Computed values

compound; space group; system; theory; calculated largest eigenvalue gap in the neighborhood of the Fermi level [eV]; calculated occupied-unoccupied gap [eV]
Cd3Zn3S2Se4; Pm, #6; phosphorus atom occupying a sulfur lattice site (P_S) (next to 2 Cd and 2 Zn), 1/4 substitution; r2SCAN+rVV10; 1.207; 0.000